First-principles data

When N substituting for O (2-fold site) in GdSeO3Cl (space group Pnma) (1 in 12) is calculated with DFT-PBEsol, the total magnetic moment per cell is 29 Bohr magnetons and the highest spin moment of any atom is 6.870 Bohr magnetons.

We ran DFT-PBEsol on neutral oxygen in an interstitial position (O_i) in ordered In0.5Ga0.5S0.5Te0.5 (space group P-6m2) (pure-element reservoirs, 32-atom supercell) (remark: doubtful: it includes the strain energy of another functional's geometry) and found that its defect formation energy is -0.92 eV.

When ordered Ba0.5Ca1.5LaNbO6 (space group Pm) is calculated with DFT-r2SCAN, the average volume per atom is 14.8 Å³/atom.

When a thin (001)-oriented layer of O1 Ti3 Zn2 (ca. 8 Å thick, in the ordered crystal's own setting, outermost Ti sites occupied by Zr) is calculated with DFT-r2SCAN, the mean density of states in a window of roughly ±0.2 eV centred on EF is 0.748 states/eV per atom.

We ran PET-MAD-S 1.6+D3(BJ) (machine-learned potential) on Ca2 Cd1 I6 (space group C2/m) and found that its isotropic shear modulus μ (Hill approximation) is 8.13 GPa, its VRH Young's modulus is 20.42 GPa and its νH is 0.256.

We ran DFT-PBEsol on Ba1 Ce1 I4 (space group C2/c) and found that its highest spin moment of any atom is 1.079 Bohr magnetons, its mean density of states in a window of roughly ±0.4 eV centred on EF is 1.235 states/eV per atom and its spin polarization near EF is 83.14 %.

We ran evGW0@r2SCAN on ordered AlAs0.4Sb0.6 (space group R3m) and found that its theoretical largest Eg near the Fermi energy is 1.400 eV and its theoretical energy gap between occupied and unoccupied states is 1.400 eV.

When the (11-20) surface of MgHg2ZnS4 (space group R3m) (6.0 Å film) is calculated with DFT-PBEsol, the electron affinity (EA) is 4.16 eV.

When the (11-20) surface of Cd2HgO3 (space group R-3m) (6.8 Å film) is calculated with DFT-HSE06, the theoretical band gap Eg is 1.83 eV.

We ran DFT-PBEsol on a neutral aluminum antisite on the manganese site (AlMn) (next to 4 Fe and 4 Mn) in Al1 Fe1 Mn2 (space group F-43m) (32-site supercell) (remark: doubtful) and found that its mean density of states in a window of roughly ±0.4 eV centred on EF is 1.029 states/eV per atom and its spin polarization near EF is 73.18 %.

We ran DFT-HSE06 on substitutional chlorine on the tellurium site (ClTe) (5-fold site) in Sc3 Te4 (space group Cmmm) (1 out of 16) (remark: doubtful: it includes the strain energy of another functional's geometry) and found that its energy of substitution is 0.25 eV.

We ran PBEsol+DMFT on Mg14NbGa (space group P-6m2) and found that its max. long-lived d moment (PM state) is 0.513 Bohr magnetons and its largest instantaneous d-electron local moment is 2.000 Bohr magnetons.

We ran DFT-r2SCAN on a neutral lanthanum vacancy defect (VLa) (site 1 of 2) in Ca3 La3 Pd4 (space group C2) (30-site supercell) and found that its mean density of states in a window of roughly ±0.4 eV centred on EF is 0.624 states/eV per atom.

When substitutional chlorine on the selenium site (ClSe) (8-fold site) in Pd3 Se2 (space group Cmcm) (1 out of 12) is calculated with DFT-PBEsol, the energy of substitution is 0.46 eV.

When a neutral hafnium vacancy defect (VHf) in C1 Ge1 Hf1 Zr1 (space group P-6m2) (32-site supercell) is calculated with DFT-HSE06, the mean density of states in a window of roughly ±0.4 eV centred on EF is 0.246 states/eV per atom.

When the (100) surface of Nb2WTiO8 (space group Cmmm) (3.4 Å film) is calculated with PET-OMAD-S (machine-learned potential), the E_surf is 1.24 J/m2.

When substitutional tantalum on the zirconium site (TaZr) in Ru7 Si6 Zr4 (space group Im-3m) (1 out of 8) is calculated with DFT-r2SCAN, the a-axis lattice constant is 8.007 angstrom, the doped-site bond distance d_avg, averaged over the 12 nearest neighbours is 2.817 angstrom and the per-atom volume change ΔV/V0 is -0.722 %.

We ran DFT-HSE06 on a neutral K interstitial in K2CuBr3 (space group Pnma) (48-atom cell) and found that its theoretical largest Eg near the Fermi energy is 3.447 eV and its theoretical energy gap between occupied and unoccupied states is 0.000 eV.

We ran DFT-PBEsol on the (010) surface of Mg2CdTe3 (space group Cc) (13.7 Å film) and found that its E_surf is 0.32 J/m2.

When substitutional arsenic on the tantalum site (AsTa) in 2H-tantalum disulfide (space group P63/mmc) (1 out of 8) is calculated with r2SCAN+rVV10 (remark: doubtful: the cells may differ in a second way, such as a distortion that only some of them made, so their differences needn't come from the stated change), the mean density of states in a window of roughly ±0.4 eV centred on EF is 0.445 states/eV per atom.

When Zr2Sn (space group P4/nmm) is calculated with r2SCAN+rVV10, the mean density of states in a window of roughly ±0.2 eV centred on EF is 0.721 states/eV per atom.

We ran r2SCAN+SOC on an Ag2 Hg1 Se3 Si1 Te1(010) slab (space group Cm) (12.5 Å thick) and found that its theoretical band gap Eg is 1.04 eV.

When a neutral native platinum interstitial (Pt_i) in Pt2 Sc1 Sr1 Zn1 (space group I-4m2) (25-site supercell) is calculated with DFT-r2SCAN, the maximum displacement of a host atom from its unrelaxed position is 0.797 angstrom.

When substitutional aluminum on the magnesium site (AlMg) in Au6 Mg1 Ni1 (space group P4/mmm) (1 out of 4) is calculated with DFT-HSE06, the mean density of states in a window of roughly ±0.4 eV centred on EF is 0.298 states/eV per atom.

We ran GAM on Ag1 Cl6 Cr1 Tl2 (space group C2/m) and found that its highest spin moment of any atom is 3.136 Bohr magnetons.

We ran DFT-r2SCAN on an Al1 Cu1 Mg2(110) slab (space group P4mm) (4.2 Å thick) and found that its average nearest-neighbor distance is 2.609 angstrom, its slab thickness between the outermost nuclei is 2.677 angstrom and its min. internuclear distance is 2.434 angstrom.

We ran DFT-PBEsol on Al2 Ga1 Ni4 Y1 (space group R-3m) and found that its ΔEf is -0.53 eV atom⁻¹.

When substitutional selenium on the phosphorus site (SeP) in Al1 Cr6 P1 (space group Pm-3) (1 out of 4) is calculated with DFT (LDA) (remark: doubtful: it includes the strain energy of another functional's geometry), the energy of substitution is 2.09 eV.

When substitutional lithium on the copper site (LiCu) (next to 4 Al and 4 Cu) in D03 Cu3Al (doped with 16.7% lithium) is calculated with optB86b-vdW, the mean density of states in a window of roughly ±0.4 eV centred on EF is 0.269 states/eV per atom.

We ran DFT-r2SCAN on a neutral arsenic vacancy defect (VAs) (site 6 of 6) in Al2 As6 Ga3 In1 (space group P1) (pure-element reservoirs, 24-atom supercell) and found that its defect formation energy is 3.91 eV.

We ran optB88-vdW on a neutral native gallium interstitial (Ga_i) in Ga1 Ge1 Pt2 Sr1 (space group P4/nmm) (30-site supercell) and found that its mean density of states in a window of roughly ±0.4 eV centred on EF is 0.452 states/eV per atom.

We ran DFT-PBEsol on a neutral tellurium vacancy defect (VTe) in Ag3 Pd4 Te1 (space group I4/mmm) (32-site supercell) and found that its mean density of states in a window of roughly ±0.4 eV centred on EF is 0.390 states/eV per atom.